First-principles data

Crystal  System  Functional  Remark  Φ_bare [eV]
pristine TiN(100)  ordered monolayer of the alkyne C14H26 (R-C≡CH → RCC* + ½ H2, R = dodecyl), 4.48 × 10¹⁴ molecules/cm², 2 per cell  optB88-vdW on rev-vdW-DF2 geometries  not checked against measurements; noisy by about 0.05 eV  3.19
clean Cu(100) single-crystal surface  ordered monolayer of the phosphonic acid C12H11O3P (R-PO(OH)2 → RPO3H* + ½ H2, R = biphenyl-4-yl), 5.26 × 10¹⁴ molecules/cm², 2 per cell  rev-vdW-DF2  not checked against measurements  4.81
clean Co(0001) single-crystal surface  ordered monolayer of the carboxylic acid C13H26O2 (R-COOH → RCOO* + ½ H2, R = dodecyl), 4.76 × 10¹⁴ molecules/cm², 1 per cell  optB88-vdW on rev-vdW-DF2 geometries  not checked against measurements; noisy by about 0.05 eV  5.24
clean Mo(110) single-crystal surface  ordered monolayer of the alkyne C8H6 (R-C≡CH → RCC* + ½ H2, R = phenyl), 3.58 × 10¹⁴ molecules/cm², 1 per cell  optB88-vdW on rev-vdW-DF2 geometries  not checked against measurements; noisy by about 0.05 eV  4.85
clean Ru(0001) single-crystal surface  ordered monolayer of the thiol C11H25NS (R-SH → RS* + ½ H2, R = 11-aminoundecyl), 5.29 × 10¹⁴ molecules/cm², 1 per cell  optB88-vdW on rev-vdW-DF2 geometries  not checked against measurements; noisy by about 0.05 eV  5.31
clean Au(111) single-crystal surface  ordered monolayer of the phosphonic acid C4H11O3P (R-PO(OH)2 → RPO3H* + ½ H2, R = butyl), 3.92 × 10¹⁴ molecules/cm², 2 per cell  optB88-vdW on rev-vdW-DF2 geometries  not checked against measurements; noisy by about 0.05 eV; without the herringbone reconstruction  5.51
clean W(110) single-crystal surface  ordered monolayer of the thiol C12H26S (R-SH → RS* + ½ H2, R = dodecyl), 4.04 × 10¹⁴ molecules/cm², 2 per cell  optB88-vdW on rev-vdW-DF2 geometries  not checked against measurements; noisy by about 0.05 eV  5.07
clean Pt(111) single-crystal surface  ordered monolayer of the thiol C12H26S (R-SH → RS* + ½ H2, R = dodecyl), 3.75 × 10¹⁴ molecules/cm², 1 per cell  optB88-vdW on rev-vdW-DF2 geometries  not checked against measurements; noisy by about 0.05 eV  5.98
clean Ag(111) single-crystal surface  ordered monolayer of the thiol C8H18S (R-SH → RS* + ½ H2, R = octyl), 4.63 × 10¹⁴ molecules/cm², 1 per cell  BEEF-vdW on rev-vdW-DF2 geometries  not checked against measurements  4.64